DFT results

NbSeTe in P-6m2, neutral O interstitial, 24-atom cell
functional: r2SCAN+rVV10
remark: doubtful
DOS within ~0.4 eV of E$_F$: 0.722 states/eV per atom

Cu$_2$Sb, slab model of the (001) surface, about 12 Å thick, with Pb for the outermost Sb
functional: DFT-r2SCAN
calculated band-gap energy: 0.00 eV

CoNiPd, slab model of the (11$\bar{2}$0) surface, about 8 Å thick
functional: DFT-PBEsol
length of lattice vector a: 4.488 Å
b lattice parameter: 6.202 Å
average nearest-neighbor distance: 2.398 Å
height difference Δz between the highest and lowest atoms: 6.758 Å

GaIn$_3$SSe$_3$ in No. 156, point defect $\mathrm{V_{Se}}^{0}$ (site 1 of 3), 32-atom cell
functional: PBE0
calculated maximum bandgap in the neighbourhood of the Fermi energy: 1.603 eV
calculated highest occupied to lowest unoccupied eigenvalue gap: 1.603 eV

Bi$_3$SbTe$_6$, point defect $\mathrm{V_{Te}}^{0}$ (site 1 of 6) in a sheet, 20-atom cell
functional: HSE06@PBE
EA: 4.26 eV

C$_3$HfNb$_2$Ta in No. 160, point defect $\mathrm{V_{C}}^{0}$ (next to 3 Hf and 3 Ta), 28-atom cell
functional: r2SCAN+SOC
DOS within ~0.4 eV of E$_F$: 0.420 states/eV per atom

MoS$_4$W in No. 8, free-standing 2D crystal, 2 layers
functional: DFT (LDA)
remark: doubtful
ionization potential (IP): 5.65 eV

O$_2$PbSn in No. 74, free-standing 2D crystal, 1 layer
functional: PBE0@PBE
ionization potential (IP): 5.67 eV

CTa in No. 186
functional: revPBE
DOS within ~0.4 eV of E$_F$: 0.421 states/eV per atom

Al$_2$As$_3$Ga$_4$NP$_2$ in No. 5
functional: DFT-PBE
density: 4.361 g/cm^3
average nearest-neighbor distance: 2.244 Å
length of lattice vector a: 5.463 Å
b lattice parameter: 16.18 Å
lattice parameter c: 5.457 Å
angle between the a and c axes of the conventional cell: 90.05 degrees

Ag$_2$Cl$_6$Re in No. 148, free-standing 2D crystal, 2 layers
functional: DFT-PBE
EA: 5.34 eV

MoNbSe$_4$ in No. 59, free-standing 2D crystal, 4 layers
functional: PBE+D3(BJ)
cleavage energy E$_{cl}$: 0.64 J m-2